First-principles data

formula & system & method & remark & result \\
\hline
4H-SiC (P63mc) doped with aluminum to 1.0×10²¹ cm⁻³ (2.08% of the silicon sites) & ordered array of neutral impurities on hexagonal (h) sites, 4 nearest-neighbor C, pure host's r2SCAN lattice, local symmetry 3m, spin-orbit coupling neglected & r²SCAN & not checked against measurements; another form is close in energy, and other methods may prefer it & doping-induced valence band edge shift (aligned at the host cores) 0.064 eV; Bloch spectral weight of the VB edge 95 %; VBM weight on Al 1.3 %; E$_C$(doped) − E$_C$(undoped) with the host cores aligned 0.059 eV; spectral weight retained by the conduction band edge 100 %; Al character of the CBM 0.6 % \\
silicon-doped P6₃mc GaN with 2.08% substitution on the gallium sublattice (9.2×10²⁰ dopant atoms/cm³) & periodic dopants in charge state q = 0, undoped lattice parameters from r2SCAN, w/o SOC & TASK on r2SCAN geometries & not checked against measurements & doping-induced valence band edge shift (aligned at the host cores) -0.047 eV; Bloch spectral weight of the VB edge 95 %; VBM weight on Si 0.2 %; E$_C$(doped) − E$_C$(undoped) with the host cores aligned -0.061 eV; spectral weight retained by the conduction band edge 100 %; Si character of the CBM 0.5 % \\
zinc-blende SiC (3C, F-43m) with 3.7% P substitution on the C sublattice (1.8×10²¹ dopants/cm³) & periodic dopants in charge state q = 0, undoped lattice parameters from r2SCAN, w/o SOC & HSE06 on r2SCAN geometries & not checked against measurements & doping-induced valence band edge shift (aligned at the host cores) 0.010 eV; Bloch spectral weight of the VB edge 95 %; VBM weight on P 7.1 %; E$_C$(doped) − E$_C$(undoped) with the host cores aligned -0.196 eV; spectral weight retained by the conduction band edge 99 %; P character of the CBM 3.7 % \\
SiGe (space group F-43m) doped with 3.7×10²⁰ cm⁻³ Sn occupying 1.56% of the Ge sublattice & ordered alloy supercell, periodic charge-neutral doping, pristine r2SCAN lattice constants, SOC not included & HSE06 on r2SCAN geometries & not checked against measurements & doping-induced valence band edge shift (aligned at the host cores) 0.013 eV; Bloch spectral weight of the VB edge 99 %; VBM weight on Sn 1.7 %; E$_C$(doped) − E$_C$(undoped) with the host cores aligned 0.001 eV; spectral weight retained by the conduction band edge 100 %; Sn character of the CBM 0.9 % \\
GaAs (F-43m) with Be on 3.12% of the Ga sites (6.9×10²⁰ cm⁻³) & periodic array of neutral dopants, at the undoped r2SCAN lattice, no spin-orbit coupling & TASK on r2SCAN geometries & not checked against measurements & doping-induced valence band edge shift (aligned at the host cores) 0.055 eV; Bloch spectral weight of the VB edge 99 %; VBM weight on Be 0.5 %; E$_C$(doped) − E$_C$(undoped) with the host cores aligned 0.075 eV; spectral weight retained by the conduction band edge 97 %; Be character of the CBM 0.4 % \\
2H-WSe2 (P63/mmc) with Nb on 2% of the W sites (3.2×10²⁰ cm⁻³) & bulk layered crystal, periodic array of neutral dopants, at the undoped r2SCAN+rVV10 lattice, no spin-orbit coupling & LAK on r2SCAN+rVV10 geometries & not checked against measurements & doping-induced valence band edge shift (aligned at the host cores) 0.044 eV; Bloch spectral weight of the VB edge 97 %; VBM weight on Nb 2.7 %; E$_C$(doped) − E$_C$(undoped) with the host cores aligned 0.018 eV; spectral weight retained by the conduction band edge 99 %; Nb character of the CBM 0.5 % \\
InP (F-43m) with Cd on 3.12% of the In sites (6.1×10²⁰ cm⁻³) & periodic array of neutral dopants, at the undoped r2SCAN+rVV10 lattice, no spin-orbit coupling & r²SCAN & not checked against measurements & doping-induced valence band edge shift (aligned at the host cores) 0.078 eV; Bloch spectral weight of the VB edge 97 %; VBM weight on Cd 2.2 %; E$_C$(doped) − E$_C$(undoped) with the host cores aligned 0.060 eV; spectral weight retained by the conduction band edge 99 %; Cd character of the CBM 0.7 % \\
InGaZnO4 (R3m) with Ge on 11.1% of the In sites (1.4×10²¹ cm⁻³) & crystal with Ga and Zn in separate layers, periodic array of neutral dopants, at the undoped r2SCAN lattice, no spin-orbit coupling & r²SCAN & not checked against measurements & doping-induced valence band edge shift (aligned at the host cores) 0.015 eV; Bloch spectral weight of the VB edge 98 %; VBM weight on Ge 0.0 %; E$_C$(doped) − E$_C$(undoped) with the host cores aligned -0.168 eV; spectral weight retained by the conduction band edge 97 %; Ge character of the CBM 3.8 % \\